First-principles data

tetragonal B2MgSe4 [I4/m]
functional: PBEsol
static relative permittivity: 12.3

orthorhombic In2Mg [Cmmm]
functional: rev-vdW-DF2
near-Fermi-level density of states (DOS, window half-width ≈ 0.2 eV): 0.407 states/eV per atom